Computed values

r2SCAN meta-GGA gives Hf2V2C3 (R-3m) a compression modulus of 226 GPa. r2SCAN meta-GGA predicts that MgS2 (Pa-3) has a compression modulus of 66 GPa. r2SCAN meta-GGA gives Nb2LuK2CsO8 (P-3) a compression modulus of 47 GPa. r2SCAN meta-GGA gives GaAl3N4 (P-43m) a compression modulus of 207 GPa.